Simulation summary

| Crystal | Space group | System | Functional | Remark | Result |
|---|---|---|---|---|---|
| ThNBr | P4/nmm | -1% biaxial strain in the (001) plane | PET-OMat-S (machine-learned potential) | doubtful: it relaxed to a cell whose proportions differ from the given one's by over 8% | E_strain 2.538 meV/atom; mean biaxial stress (tension positive) -1.682 GPa |
| GaAl7N8 | Cmmm | ε_biax = -1% in the (001) plane | PET-OMat-S (machine-learned potential) | - | E_strain 3.313 meV/atom; mean biaxial stress (tension positive) -6.222 GPa |
| YScIn2N4 | P4mm | -2% uniaxial strain along [001] | PET-OMAD-S (machine-learned potential) | - | E_strain 3.945 meV/atom; uniaxial stress (+ tensile, − compressive) -5.073 GPa |
| tetragonal Ag2CdI4 | I-42m | ε_biax = +1.2% in the (100) plane | OFR2 | - | E_strain 0.315 meV/atom; mean biaxial stress (tension positive) 0.174 GPa |